Simulation summary

Within r2SCAN+rVV10, the reaction Hf(NMe2)4 → HfC8H24N4(H)* (in which the surface's O-H bond parts, with what it took from the surface in brackets; Hf(NMe2)4 = tetrakis(dimethylamido)hafnium) at a full inhibitor layer of CF3C2H4SH (bound by CF3C2H4SH + OH* → C3H4SF3* + H2O; 3.3 per nm²) on amorphous HfO₂ with 6.7 OH/nm² (slab cell with a surface area of 1.19 nm²) (remark: not checked against measurements; one patch of a glass that a learned potential made) is found to have an adsorbed-product state energy with respect to the isolated reactants of -1.52 eV.
Within RPBE//r2SCAN+rVV10, the reaction Si(OH)(OtBu)3 → C12H27O4Si* + H* (by O-H scission; Si(OH)(OtBu)3 = tris(tert-butoxy)(hydroxy)silane) on Cu(111) (clean surface) (slab cell with a surface area of 1.48 nm²) (remark: r2SCAN+rVV10 missed its lab check on barriers) is found to have an activation barrier from the adsorbed state of 1.41 eV and a saddle-point energy relative to the isolated reactants of 2.20 eV.